compound, symmetry, case, method, remark, result
zinc-blende InP, F-43m, "Mg on In's site next to a vacancy of P, charge +2, atom: In with 3 P at 2.49 to 2.50 Å, 3.1 Å from the defect", HSE06 ΔSCF on r²SCAN geometries, "such values missed their lab check, which had only other elements; one k-point can split like atoms by about 0.3 eV", In 3d core-level shift relative to the perfect crystal 1.14 eV
a-In-Ga-O (cation ratio In:Ga = 2:1), -, "In atom (neighbours O at 2.12, 2.17, 2.20, 2.23 and 2.48 Å; H at 1.83 Å; nearest metal In at 3.23 Å; 1.83 Å from the defect) at interstitial H (charge -1; as H on metal; nearest metals In at 1.8 Å, In at 2.0 Å, In at 3.0 Å, In at 3.4 Å and Ga at 3.5 Å)", HSE06 ΔSCF on r²SCAN geometries, "not checked against measurements; a learned potential made the glass; usually not the lowest form at this charge; includes a lasting rearrangement of the glass; without the cell's charged background, about 0.2 eV higher per unit of positive charge", ΔEB(In 3d) with respect to the pristine-film In average 0.10 eV